First-principles data

compound	space group	functional	computed band gap [eV]	experiment
SiTe2	Ibam	HSE06 hybrid DFT	1.12	-
Al2Se3	P6_1	r2SCAN meta-GGA	2.50	Al2Se3 (α): band gap 3.1 eV